First-principles data

Within r2SCAN+rVV10 shifted to the HSE06 gap, In2Se5 (space group C2/m) is found to have a n (λ = 589 nm, E at 61° to a) of 2.94, a principal refractive index at 589 nm (axis inclined 28° to c) of 4.00 and a refractive index for 589 nm light polarised parallel to the b-axis of 4.71.